crystal; case; method; remark; net s spin on the atom (in its PAW sphere) [electrons]; net p spin on the atom (in its PAW sphere) [electrons]; net d spin on the atom (in its PAW sphere) [electrons]
a-InGaZnO₄ (cooling rate 270 K/ps); "In atom (neighbours O at 2.06, 2.15, 2.15, 2.15 and 2.23 Å; nearest metal Zn at 3.01 Å; 2.72 Å from the defect) at interstitial H (charge 0; as H on metal; nearest metals Zn at 1.8 Å, In at 2.1 Å, In at 2.7 Å, Ga at 3.2 Å and In at 3.5 Å)"; DFT (r2SCAN); "a learned potential made the glass; the structure isn't a minimum in HSE06; this form is never the stable one in HSE06"; -0.002; -0.003; 0.000